According to HSE, the (100) surface of Pt2CuAl (I4/mmm) (6.0 Å film) has a DOS near EF (about ±0.2 eV) of 0.241 states/eV per atom.
At the GGA-PBEsol level, tetragonal CaRu₄Sn₆ intermetallic (I4̄2m, No. 121) shows a DOS near EF (about ±0.4 eV) of 0.702 states/eV per atom, a polycrystalline shear modulus in the Voigt-Reuss-Hill approximation of 55.67 GPa, an E_VRH of 145.1 GPa, a c11 of 192.0 GPa, a c12 of 83.65 GPa and a c13 of 90.15 GPa.
According to PBEsol+DMFT, a film with its surfaces parallel to the (010) planes of CdNiF₄ (cadmium nickel fluoride) (~10 Å slab cut parallel to {110} of the tetragonal parent structure, with H occupying the outermost F sites) has a largest long-lived d-shell local moment in the paramagnetic state of 1.939 μB and a largest unscreened (instantaneous) d-shell local moment of 1.955 μB.
According to GGA-PBEsol, the (010) surface of orthorhombic Sc₃NiCu₂ intermetallic (Cmmm, No. 65) (slab thickness = 20.2 Å) has a specific surface energy of 1.43 J m⁻².
According to PET-OMat-S (machine-learned potential), monoclinic Sc₂Pd₂Ge (scandium palladium germanide) (C2/c, No. 15) has a frequency of the lowest Γ-point optical mode (negative values denote imaginary frequencies) of 78.83 cm^-1.
According to GGA-PBEsol, a neutral missing fluorine atom (v_F) in rhombohedral Sr₃SeF₃ (R3̄, No. 148) (28-atom supercell) has a M_tot per cell of 1 μB and a maximum local spin moment of 0.021 μB.
At the HSE level, a gallium-on-indium substitution (Ga_In) in spinel cadmium indium oxide (Fd3̄m, No. 227) (1/16 substitution) shows a calculated largest spacing between adjacent energy levels near the Fermi level of 2.540 eV and a calculated ε(lowest unoccupied) − ε(highest occupied) of 2.540 eV.
At the GGA-PBEsol level, the (100) surface of tetragonal RbSrSb (rubidium strontium antimonide) (P4/nmm, No. 129) (slab thickness = 8.4 Å) shows a CBM depth below vacuum of 2.64 eV.
According to HSE, the (100) surface of MgZn2S2Se (Imm2) (11.7 Å film) has an avg. NN distance rNN of 2.355 Å, a slab thickness d between the centres of the outermost atoms of 10.39 Å and a minimum atomic pair distance r_min of 2.285 Å.
According to HSE, monoclinic Cr₂Pd₃Pt₅ intermetallic (Pm, No. 6) (remark: not the ground state; doubtful: the cell isn't fully relaxed) has an enthalpy of formation of -0.23 eV/atom.
At the PBEsol+DMFT level, a neutral missing sulfur atom (v_S) in tavorite LiFeSO₄F (32-atom supercell) shows a largest long-lived d-shell local moment in the paramagnetic state of 4.786 μB and a largest unscreened (instantaneous) d-shell local moment of 4.806 μB.
At the HSEsol level, Pb substituting for Al in AlVO4 (F-43m) (1 in 8) shows a calculated largest spacing between adjacent energy levels near the Fermi level of 2.443 eV, a calculated ε(lowest unoccupied) − ε(highest occupied) of 1.266 eV, a M_tot per cell of 1 μB and a maximum local spin moment of 0.166 μB.
At the LDA level, the (110) surface of tetragonal CaSc₄Ni₅ intermetallic (P4/mmm, No. 123) (slab thickness = 9.0 Å) shows a DOS near EF (about ±0.2 eV) of 0.671 states/eV per atom.
According to r²SCAN, a copper-on-nickel substitution (Cu_Ni) (next to 1 Ge, 3 Ni, 6 Ru and 4 Si) in trigonal Ru₂Ni₅Ge₂Si₂ (P3m1, No. 156) (1/15 substitution) has an a-axis length of 3.946 Å, a c-axis length of 10.13 Å, an average distance from the dopant site to its 14 nearest neighbors of 2.647 Å and an atomic volume change ΔΩ/Ω0 of 0.410 %.
According to r²SCAN, tetragonal Y₄SnBi₂ intermetallic (I4̄2d, No. 122) has an a-axis length of 9.322 Å and a c-axis length of 9.408 Å.
At the HISS level, the (0001) surface of rhombohedral Ti₄Ir₂Co intermetallic (R3̄m, No. 166) (slab thickness = 13.8 Å) shows a vacuum work function of 3.17 eV.